Simulation summary

When Ca2LaN2(11-20) surface (R-3m, No. 166) (3.7 Å thick) is calculated with HSE, the density of electronic states g(E) within roughly 0.2 eV on either side of the Fermi level is 0.192 states/eV per atom. We ran GGA-PBEsol on NbMo(100) surface (P4/nmm, No. 129) (4.5 Å thick) and found that its density of electronic states g(E) within roughly 0.2 eV on either side of the Fermi level is 1.102 states/eV per atom. We ran HSE on MgMnP(100) surface (P4/nmm, No. 129) (7.4 Å thick) and found that its density of electronic states g(E) within roughly 0.2 eV on either side of the Fermi level is 0.142 states/eV per atom, its spin polarization near E_F is -28.76 % and its maximum spin magnetic moment on a single atom is 3.858 μB. When TaRh2(010) surface (Cmmm, No. 65) (6.0 Å thick) is calculated with optB88-vdW, the density of electronic states g(E) within roughly 0.2 eV on either side of the Fermi level is 0.637 states/eV per atom. When WCo2Pt (I-4m2, No. 119) is calculated with PBEsol+SOC, the density of electronic states g(E) within roughly 0.2 eV on either side of the Fermi level is 1.029 states/eV per atom, the maximum spin magnetic moment on a single atom is 0.999 μB and the maximum magnitude of the site-projected orbital moment is 0.079 μB. When the (100) surface of Ti5WGe2Si2 (Cmmm) (5.3 Å film) is calculated with rev-vdW-DF2, the density of electronic states g(E) within roughly 0.2 eV on either side of the Fermi level is 1.027 states/eV per atom. We ran r²SCAN+SOC on Ta2Ni3 (P4/nmm) and found that its density of electronic states g(E) within roughly 0.2 eV on either side of the Fermi level is 0.435 states/eV per atom. We ran r²SCAN on Pd2NiSb6(11-20) surface (P-31m, No. 162) (13.2 Å thick) and found that its density of electronic states g(E) within roughly 0.2 eV on either side of the Fermi level is 0.389 states/eV per atom. We ran r²SCAN on the (100) surface of Co2Pt2Ni3 (C2/m) (12.0 Å film) and found that its density of electronic states g(E) within roughly 0.2 eV on either side of the Fermi level is 0.909 states/eV per atom, its spin polarization near E_F is -66.79 % and its maximum spin magnetic moment on a single atom is 2.194 μB. We ran r²SCAN on CoNiGe2(010) surface (Pmn21, No. 31) (10.6 Å thick) and found that its density of electronic states g(E) within roughly 0.2 eV on either side of the Fermi level is 0.729 states/eV per atom. We ran HSE on the (110) surface of BaMg3La2 (P4/mmm) (11.3 Å film) and found that its density of electronic states g(E) within roughly 0.2 eV on either side of the Fermi level is 0.880 states/eV per atom. We ran GGA-PBEsol on Hf5AlPb2(101) surface (I4/mcm, No. 140) (12.3 Å thick) and found that its density of electronic states g(E) within roughly 0.2 eV on either side of the Fermi level is 0.966 states/eV per atom. When BaPdGe2(11-20) surface (R-3m, No. 166) (6.4 Å thick) is calculated with r²SCAN+SOC (remark: doubtful), the density of electronic states g(E) within roughly 0.2 eV on either side of the Fermi level is 0.502 states/eV per atom. When Cu8Al (I4/mmm, No. 139) is calculated with r²SCAN, the density of electronic states g(E) within roughly 0.2 eV on either side of the Fermi level is 0.313 states/eV per atom. We ran HSE on BaCaSb(100) surface (P4/nmm, No. 129) (9.9 Å thick) and found that its density of electronic states g(E) within roughly 0.2 eV on either side of the Fermi level is 0.759 states/eV per atom. We ran LDA on the (110) surface of Nb8Rh (I4/mmm) (6.8 Å film) and found that its density of electronic states g(E) within roughly 0.2 eV on either side of the Fermi level is 1.199 states/eV per atom.